First-principles data

At the r2SCAN level, a (010)-oriented LaAuS2 surface (C2/m) (6.9 Å thin film) shows a specific surface energy of 0.6 J/m^2.
According to PBEsol, a (110)-oriented Mg3Y2 surface (P4/mmm) (10.5 Å thin film) has a specific surface energy of 1.0 J/m^2.
According to HSE06, a (11-20)-oriented surface of KCrO2 (potassium chromite) (P6_3/mmc) (4.6 Å thin film) (remark: not the ground state) has a specific surface energy of 1.2 J/m^2.
At the PBEsol level, a (110)-oriented surface of Cs2RuCl6 (caesium hexachlororuthenate(IV)) (Fm-3m) (10.7 Å thin film) shows a specific surface energy of 0.1 J/m^2.
At the PBEsol level, a (11-20)-oriented CsTlTe surface (P3m1) (7.5 Å thin film) shows a specific surface energy of 0.2 J/m^2.
According to LDA, the (11-20) surface of Ca4Ag2InGa (R-3m) (7.8 Å film) (remark: doubtful: it includes the strain energy of another functional's geometry) has a specific surface energy of 0.9 J/m^2.
According to PBEsol+D3(BJ), a (11-20)-oriented MgBe2P2 surface (P-3m1) (12.7 Å thin film) (remark: doubtful: it includes the strain energy of another functional's geometry) has a specific surface energy of 1.4 J/m^2.
According to PBEsol, the (110) surface of TaW2Mo (P4mm) (6.7 Å film) has a specific surface energy of 3.4 J/m^2.
According to PBEsol, a (100)-oriented TaRuCu2 surface (I4/mmm) (7.3 Å thin film) has a specific surface energy of 2.6 J/m^2.
According to PET-OMat-S (machine-learned potential), a (110)-oriented TiMnIrSn surface (F-43m) (8.7 Å thin film) has a specific surface energy of 1.6 J/m^2.
At the PBEsol level, the (010) surface of Ca2AlSi (Amm2) (19.9 Å film) shows a specific surface energy of 1.0 J/m^2.
At the PBEsol level, the (10-10) surface of MgYZn (P-62m) (6.4 Å film) shows a specific surface energy of 1.3 J/m^2.
According to SG4, a (100)-oriented Pt4CuAl3 surface (Fmmm) (9.9 Å thin film) (remark: doubtful: it includes the strain energy of another functional's geometry) has a specific surface energy of 2.0 J/m^2.
At the rev-vdW-DF2 level, a (11-20)-oriented Hf2CSb surface (R-3m) (6.8 Å thin film) (remark: doubtful: it includes the strain energy of another functional's geometry) shows a specific surface energy of 1.9 J/m^2.
According to mBEEF, a (11-20)-oriented CaYPd4Al2 surface (P-6m2) (8.6 Å thin film) (remark: doubtful: it includes the strain energy of another functional's geometry) has a specific surface energy of 1.2 J/m^2.
At the SevenNet-0 (machine-learned potential) level, the (001) surface of Nb2O2F3 (C2/c) (5.4 Å film) shows a specific surface energy of 0.9 J/m^2.
At the PBEsol level, a (001)-oriented Hf4AuS8 surface (F-43m) (5.2 Å thin film) shows a specific surface energy of 0.6 J/m^2.
At the PBEsol level, a (010)-oriented Ag2HgGeS3Se surface (Cm) (7.9 Å thin film) shows a specific surface energy of 0.3 J/m^2.
When Al2O3 (phase not stated) is measured, the mean surface energy is 0.905 J/m² (polycrystal). At the HSE12s level, a (001)-oriented surface of Al2O3 (aluminum(III) oxide) (P2_1/c) (10.1 Å thin film) (remark: doubtful: it includes the strain energy of another functional's geometry) shows a specific surface energy of 1.4 J/m^2.
According to HSE06, a (100)-oriented AuAg4In surface (Cmmm) (8.2 Å thin film) (remark: doubtful: it includes the strain energy of another functional's geometry) has a specific surface energy of 0.9 J/m^2.
At the HSE06 level, a (100)-oriented NiAlNO surface (P4/nmm) (7.1 Å thin film) (remark: doubtful: it includes the strain energy of another functional's geometry) shows a specific surface energy of 0.8 J/m^2.
At the PBEsol level, a (110)-oriented Cs4CrTe4 surface (I-42m) (5.3 Å thin film) shows a specific surface energy of 0.2 J/m^2.
According to r2SCAN, a (11-20)-oriented CoPbO6At surface (P312) (7.8 Å thin film) has a specific surface energy of 0.7 J/m^2.
At the r2SCAN level, a (010)-oriented Cs2SiH2F4 surface (C2/m) (5.9 Å thin film) shows a specific surface energy of 0.4 J/m^2.